Sn-site Tl (next to 4 Ge) in SnGeSi (P3m1, no. 156) (1 out of 8) was studied in LDA (remark: doubtful: it includes the strain energy of another functional's geometry), where its substitution energy equals 0.7 eV.
Hf substituting for Ti in a sheet of TiSe2 (1 in 12) was studied in PBE, where its substitution energy equals -0.5 eV.
Te-site P in Pb$_2$STe (R$\bar{3}$m, no. 166) (1 out of 7) was studied in PBEsol, where its substitution energy equals 1.6 eV.
Cu substituting for Rh in Ru3RhAl4 (Im-3m) (1 in 4) was studied in PBEsol, where its substitution energy equals 1.3 eV.
Ge substituting for As (site 4 of 6) in In5AlAs6 (P1) (1 in 12) was studied in r²SCAN+SOC (remark: doubtful: it includes the strain energy of another functional's geometry), where its substitution energy equals 1.5 eV.
Within LDA, S-site Br in TiSSe (P$\bar{3}$m1, no. 164) (1 out of 8) (remark: doubtful: it includes the strain energy of another functional's geometry) is found to have a substitution energy of -0.4 eV.
In substituting for Ti in ZrTiO4 (I-4m2) (1 in 5) was studied in PBEsol (remark: doubtful: it includes the strain energy of another functional's geometry), where its substitution energy equals 7.0 eV.
Se-site As (site 3 of 3) in Ti$_2$Se$_3$Te (P3m1, no. 156) (1 out of 12) was studied in rev-vdW-DF2, where its substitution energy equals 1.4 eV.